crystal & symmetry & case & theory & remark & result \\
\hline
gadolinium–silicon co-doped tetragonal HfO2 (P42/nmc), on 6.25% and 3.12% of cation sites respectively, with 1.56% of O sites vacant as compensation & - & fully relaxed, single Hf29Gd2SiO63 SQS & DFT (LDA) & not checked against measurements; 4f levels left out & calculated energy gap (counting any defect levels) 4.38 eV \\
a-InGaZnO4 (low density, 5.24 g/cc) & - & O atom (neighbours Zn at 1.90 Å (which has 3 O), Ga at 1.96 Å (5 O), In at 2.23 Å (5 O), In at 2.49 Å (5 O); 3.26 Å from the defect) at an O vacancy (charge +2; the missing O was bonded to 1 Ga and 2 Zn; nearest metals Zn at 2.1 Å, Zn at 3.1 Å, Zn at 3.3 Å, Zn at 3.4 Å and In at 3.4 Å), 1 eV line broadening, absolute energy scale set by the measured peak of ZnO & r²SCAN with a full core hole & such values missed their lab check; a learned potential made the glass; includes a lasting rearrangement of the glass & E_onset (O K-edge, σ = 0.25 Mb) 531.47 eV; O K-edge XAS intensity-weighted average energy (IWAE, 528–548 eV) 538.55 eV; position of the 1st of 2 absorption peaks at the O K edge 534.1 eV; O K-edge NEXAFS peak energy (2nd peak out of 2) 538.9 eV \\
polar orthorhombic (Pca21) ZrO2 with Gd on 6.25% of the cation sites and F on 3.12% of the anion sites & - & stress-free, one quasi-random Zr30Gd2O62F2 cell, uniform polarization reversal through the tetragonal structure & DFT-PBEsol & not checked against measurements & activation barrier for ferroelectric switching 36.2 meV per formula unit; E_reversed − E_initial (dopants fixed in place) 5.2 meV per formula unit; P_sp (half the switching charge along c) 50.0 μC cm⁻² \\
AlF_ads + H_ads → Al_ads + HF_ads on the (110) surface of tungsten & - & - & rev-vdW-DF2 & this method missed its lab check & E_TS − E_IS, with the reactants adsorbed separately as the initial state 2.51 eV \\
zinc at the Σ5 (310)[001] symmetric tilt grain boundary in bcc molybdenum & - & optimal segregation site, A = 0.78 nm² per solute atom & DFT-r2SCAN & - & r_min(Zn–Mo) measured from the solute 2.57 Å; Bader partial charge of the Zn impurity atom -0.25 e; atomic volume of the Zn solute (Voronoi) 16.4 Å3 \\
H atom in an interstitial position near the boundary between orthorhombic Hf0.5Zr0.5O2(100) and amorphous Al2O3 & - & 2.5 Å deep in the amorphous Al2O3 measured from interface #2, number of bonds: 1 to O for charge +1 e, 2 to Al for charge -1 e & HISS & one site in one model; the same calculation in HSE06 missed its lab check & effective electron correlation energy, U_eff, of the defect in charge state 0 -4.39 eV \\
hexagonal GaN & - & Si(N), charge -1, C3v symmetry, local vibrational mode: the highest of 2, 2-fold degenerate, in a phonon gap & PBEsol at r²SCAN's lattice & its lab check passed, but had no case like this & mode frequency (harmonic) 504 cm^-1 \\
hydroxylated (-111) surface of monoclinic ZrO2, with 4.5 bridging OH groups per nm² & - & H2O adsorbed on a full inhibitor layer of 3-hexyne (bound by hexyne + H* → C6H11*; 3.0 per nm²), 1.33 nm² of surface per supercell & transition-state theory on optB88-vdW//r²SCAN+rVV10 & r2SCAN+rVV10 missed its lab check on layers' densities and losses & Arrhenius activation energy of molecular desorption at 250 °C 1.08 eV; base-10 logarithm of the rate constant for desorption of the intact molecule in s⁻¹ at 150 °C 4.0; base-10 logarithm of the rate constant for desorption of the intact molecule in s⁻¹ at 250 °C 6.5; base-10 logarithm of the rate constant for desorption of the intact molecule in s⁻¹ at 350 °C 8.1; base-10 logarithm of the rate constant for desorption of the intact molecule in s⁻¹ at 450 °C 9.3 \\
non-crystalline Ga2O3 & - & O atom (bonded to 3 Ga; 3.06 Å from the defect) at an O vacancy holding two H (charge 0; as two H on metals; the missing O was bonded to 4 Ga; nearest metals Ga at 1.8 Å, Ga at 2.1 Å, Ga at 2.2 Å, Ga at 2.3 Å and Ga at 3.2 Å) & DFT-r2SCAN & not checked against measurements; a learned potential made the glass; with the core hole its sign may differ & initial-state O 1s core-level binding energy shift relative to the O average in the defect-free film -0.04 eV; defect-induced initial-state shift in the O 1s binding energy of the same atom -0.10 eV \\
amorphous Si40C44H60 (SiC:H, [H] = 42 at.%) & - & reaction Si-Si + H2O → Si-OH + H-Si of one molecule with one Si-Si bond, at a representative 2.31 Å Si–Si bond, attacked Si coordinated by 1 H, 2 C and 1 Si, leaving Si by 2 C and 2 Si at 103°, 113° and 114° to the bond & PBE0-D3(BJ) on r²SCAN+rVV10 geometries & not checked against measurements; the glass is a bond-switching model & encounter complex energy relative to the infinitely separated molecule and glass -0.23 eV \\
TiO2 in the rutile structure with Sn occupying 1 of the Ti sites in 8 formula units & - & fully strained epitaxial (110) film on MoO2, monoclinic Cm phase, ideal rutile axes, a ≤ b & DFT (LDA) & not checked against measurements; undoped rutile TiO2 comes out much too soft; includes local shifts around the defects & mean polar displacement Δ_Ti along a 0.028 Å; mean polar off-centring of titanium along the b axis 0.028 Å; polar displacement parallel to c averaged over titanium sites 0.001 Å \\
the gas-phase dissociative ionization e⁻ + HfCpCl → HfCp⁺ + Cl + 2 e⁻ & - & - & B2GP-PLYP-D3(BJ)//ωB97X-D3(BJ) & not checked against measurements; a ground state's spin is unsure & thermochemical reaction threshold ΔE(0 K) 11.45 eV \\
N(O) substitutional point defect at the 180° domain wall with (010) wall plane in FE orthorhombic Pca2_1 HfO2 & - & with the tetragonal pattern kept and the polar layers in register, at -1% biaxial strain across the polar axis, charge -1, defect at (0.25, 0.75, 0.25) of the non-polar parent's cell, 3-fold O site, one defect per 53 Å² of wall & LDA on r²SCAN+rVV10 geometries & not checked against measurements; uncorrected for its images' field, which can attract the wall & abs(ΔE) between the two domains 0.001 eV \\
glassy Zn2SiO4 & - & reaction Si-O + H2O → Si-OH + H-O of one molecule with one Si-O bond, at one 1.6 Å bond between the attacked Si (bonded to 4 O) and the leaving O (bonded to 1 Si and 1 Zn, bond angle 109°), selected for its low transition state & rev-vdW-DF2 on r²SCAN+rVV10 geometries & not checked against measurements; a learned potential made the glass; other bonds change too; the search is unsure in glasses with a metal & encounter complex energy relative to the infinitely separated molecule and glass -0.74 eV \\
elementary step Mo(NH)Cl3* + H* → Mo(NH)Cl2* + HCl* on β-Mo2N(001) with mixed Mo/N termination & - & - & optB88-vdW//rev-vdW-DF2 & this method puts whole depositions too far uphill; the program warned about an electronic state & ΔE_rxn (species adsorbed separately) 2.14 eV \\
(32-52) twin in WC-type TaN & - & - & DFT-r2SCAN & not checked against measurements & work of separation per unit area 4.11 J/m2 \\
Al occupying an interfacial Si site in the coincidence-matched Si-terminated CoSi2(111)/Ta-terminated WC-type TaN(0001) heterostructure & - & Γ = 1/0.86 atoms/nm², 7:12 interface supercell, twisted by 10.9°, TaN lattice strained -2.2% and -2.2% & RPBE & not checked against measurements; an idealized interface, with no sites tried inside the TaN & energy change on moving the solute from a substitutional site in bulk CoSi2 to the most stable segregation site -0.32 eV \\
Al(CH3)_ads + H_ads → Al_ads + CH4_ads on the (211) surface of rhodium & - & - & harmonic transition-state theory on RPBE//rev-vdW-DF2 & - & log10 of the forward rate coefficient in s⁻¹ per surface site at 200 °C, for unit coverages of the reactants -0.4; log10 of the forward rate coefficient in s⁻¹ per surface site at 300 °C, for unit coverages of the reactants 1.8; log10 of the forward rate coefficient in s⁻¹ per surface site at 400 °C, for unit coverages of the reactants 3.4; base-10 logarithm of the per-site reverse rate constant in s⁻¹ at 300 °C and unit coverages 4.3 \\
Ir & Fm-3m & free-standing 1.78 nm thick (111) film, 8 atomic layers, with 7.8 H atoms/nm² adsorbed in an ordered layer on the top face & DFT-r2SCAN & this method missed its lab check on elements' work functions & average work function of the top and bottom surfaces 5.52 eV \\
amorphous GaZnO_x (Ga/Zn = 5/1) & - & Ga atom (bonded to 5 O; 3.48 Å from the defect) at an O vacancy (charge +2; the missing O was bonded to 2 Ga and 1 Zn; nearest metals Ga at 2.0 Å, Zn at 2.4 Å, Ga at 2.9 Å, Ga at 3.0 Å and Ga at 3.1 Å) & LAK on r²SCAN geometries & such values missed their lab check; a learned potential made the glass; includes a lasting rearrangement of the glass & ⁷¹Ga QCC (C_Q) -8.6 MHz \\
P21/c Hf0.5Zr0.5O2 co-doped with 6.25% Ta on the cation sublattice and 3.12% N on the anion sublattice & - & fully relaxed, single Hf15Zr15Ta2O62N2 SQS & DFT-r2SCAN & not checked against measurements & shortest edge length of the pseudo-cubic unit cell 5.128 Å; intermediate edge length of the pseudocubic cell 5.186 Å; max(a_pc, b_pc, c_pc) 5.316 Å \\
a free-standing (011) film of 8 cation layers cut from monoclinic (P21/c) HfO2 & - & with 1 HCl taken up on each face per 37 Å² cell & r²SCAN+rVV10 & not checked against measurements; sensitive to the arrangement of H & absolute difference in E_vac between the top and bottom surfaces 0.00 eV; ionisation energy change ΔIE from the bare film (bulk band-edge reference, two-face average) 1.62 eV \\
gas-phase reaction cyclo[C(C(CH2)(CH3))CHCHC(CH3)CHCH] → cyclo[C(C(CH2)2)CHCHC(CH3)CHCH] + H & - & - & a collision-limit estimate on ωB97M-V//PBE0-D3(BJ) with Lindemann falloff & not checked against measurements & decadic logarithm of the maximum rate coefficient in s⁻¹ at 300 °C in 100 Pa of N2 -17.0 \\
fcc Cu(001) / Al-terminated CsCl-type NiAl(001) junction & - & stack given from the bottom upwards, 5:4 matched surface cells, coherency strain up to 0.7%, azimuthal misorientation 27° between successive crystals' close-packed rows & r²SCAN + Landauer transport & this method missed its lab check on sharp joins of pure metals; an idealized interface & AR 0.616 fΩ m²; average reflection probability R for electrons incident from the lower Cu side 42.2 %; R̄ (incident from the upper NiAl) 36.0 %; ballistic Landauer conductance per unit area 0.6351 ×10¹⁵ S/m² \\